Within DFT-LDA, a neutral F-site vacancy (VF) (site 1 of 3) in a sheet of F7In3Se (33-atom supercell) (remark: doubtful) is found to have a total magnetic moment per cell of 0.468 Bohr magnetons and a maximum site-projected spin moment of 0.059 Bohr magnetons.
Within r2SCAN meta-GGA, a (100)-oriented Co5Fe2Si surface (Pbam) (9.6 Å thick) is found to have an average nearest-neighbor distance of 2.344 angstrom, a film thickness (nucleus to nucleus) of 9.039 angstrom and a separation of the closest pair of atoms of 2.270 angstrom.